1. Ge4Se9 (Pca21), In on Ge's site: the study of a defect (r2SCAN+rVV10, along one configuration coordinate) defect emission linewidth (FWHM) at T = 300 K 0.39 eV, Huang-Rhys factor of the defect 31.7
2. Y₆TeO₁₂ (R3̄, no. 148): r²SCAN lowest antisite pair formation energy 3.03 eV
3. Y3Co2Ga9 (Immm): r²SCAN largest local moment 1.19 μB, magnetic polarization J 0.00 T, absolute spin polarisation at the Fermi level 0.00 %, energy advantage of parallel spin alignment over the best alternative arrangement -39 meV per magnetic atom
4. Gd2RhSi3 (P6/mmm): r²SCAN compression modulus 109 GPa
5. FeZn₁₅Sn₁₆Sb₁₆As₁₆ (P1, no. 1): r2SCAN+rVV10 density ρ 5.67 g/cm³, energy relative to the most stable decomposition products 26 meV/atom, energy of cohesion 2.94 eV atom⁻¹, electronic DOS g(EF) 0.00 per eV per atom
6. MgIn₂S₄ (Imma, no. 74): LDA theoretical energy gap 1.0 eV
7. VO (Pmmn, no. 59), (010) face: r2SCAN+U surface energy per unit area 1.4 J/m^2
8. ErCoSi (Pnma), (101) surface: r²SCAN electron work function 3.0 eV
9. TiNbTe₄ (P2/m, no. 10), (001) face: r2SCAN+rVV10 surface energy per unit area 0.2 J/m^2
10. CuCd₈Sb₁₅ (P1, no. 1), (102̄) face: r2SCAN+rVV10 (remark: may be polar) surface energy per unit area 0.5 J/m^2
11. realgar (As₄S₄), point defect Brᵢ: r2SCAN+rVV10, against HSE06's band edges donor ionization energy ΔED from the conduction band edge 1.29 eV, acceptor CTL w.r.t. VBM 0.96 eV, deepest defect level measured from the nearest band edge 0.96 eV
12. NaCo₃O₆ (C2/m, no. 12): r²SCAN compression modulus 79 GPa
13. Sr₃Nb₄O₁₂ (Im3̄, no. 204): r²SCAN elastic shear modulus 106 GPa, Young's modulus (Y) 266 GPa
14. PdRh₂Se₄ (C2/m, no. 12): HSE06 theoretical energy gap 0.0 eV
15. CeGa₂Al₂ (I4/mmm, no. 139), (114) face: r²SCAN electron work function 3.7 eV
16. La4Ir (Pbcm), (104) surface: PBEsol surface energy per unit area 0.8 J/m^2
17. Ni₂BeSi (Fm3̄m, no. 225), (110) face: the study of adsorption in the RPA (on RPBE's orbitals and structures) ΔE_RPA(top − best non-top site) for CO -0.06 eV
18. In₄SbAs₃ (P4̄3m, no. 215), point defect Cuᵢ: the study of a defect (r2SCAN+rVV10, against HSE06's band edges) defect formation energy at mid-gap under the most favorable growth conditions 0.81 eV, midgap interstitial formation energy E_form relative to the elemental phase 0.81 eV
19. Fe₃Pb₂ (R3̄m, no. 166): r²SCAN average volume per atom 18 Å3/atom
20. inverse spinel NiAl₂O₄ (Imma, no. 74), start: r²SCAN: spin-polarised G0W0@r2SCAN (with r2SCAN+U's spin-orbit coupling added) r2SCAN+G0W0 band gap with SOC 5.35 eV, splitting between majority- and minority-spin CBMs in r²SCAN-based G0W0 with spin-orbit interaction 0.00 eV, onset of unoccupied d states measured from the conduction band bottom (G0W0+SOC, r2SCAN starting point) 0.41 eV
21. Ag₈Mg₃Ga₄RhF₂₈ (P1, no. 1): r²SCAN (remark: the magnetic order is undecided) magnetic moment 0.0 μB per atom
22. Ba₃Sr₄O₇ (R3̄m, no. 166), atoms: as cut: G0W0@r2SCAN quasi-particle gap from single-shot GW 4.69 eV
23. Ba₃Lu₂O₆ (I4/mmm, no. 139): r²SCAN magnetic moment 0.0 μB per atom
24. CaCu₂S₂ (P3̄m1, no. 164): r2SCAN, without spin-orbit coupling, over all directions electron effective mass m* 0.24 m0